Simulation summary

Formula  System  Method  Remark  Lower limit of the log₁₀ uptake-rate ratio, Ru(0001) to bare HfO$_{2}$, at 150 °C  Maximum estimated log10 of the Ru(0001) to bare HfO$_{2}$ uptake-rate ratio at 150 °C
clean Ru(0001) relative to clean a-HfO$_{2}$  initial uptake of (1-ethyl-1,4-cyclohexadiene)(ethylbenzene)ruthenium with no inhibitor, at 10 Pa precursor  transition-state theory on rev-vdW-DF2//r²SCAN+rVV10 (no better than guessing on published processes)  this method missed its lab check on sticking probabilities; first steps on ideal surfaces, not a film's selectivity; one patch of a glass that a learned potential made; the limits are for a further step that takes 1 s or no time; this approach missed its lab check on selectivity; uptake on Ru(0001) may be too high; uptake on bare HfO2 is rough  0.0  7.2